DFT results

Q: What does r2SCAN+rVV10 give for Pca2₁ Hf₀.₅Zr₀.₅O₂ with 3.12% Zn on cation sites, compensated by vacancies on 1.56% of O sites ((111) film at +2% biaxial strain, one quasi-random Zr16Hf15ZnO63 cell)?
A: The effective coordination number of zinc is 5.0, the d_mean(Zn), bond length is 2.100 Å, the effective coordination number of hafnium is 6.6, the d_mean(Hf), bond length is 2.137 Å, the effective coordination number of zirconium is 6.5 and the d_mean(Zr), bond length is 2.151 Å.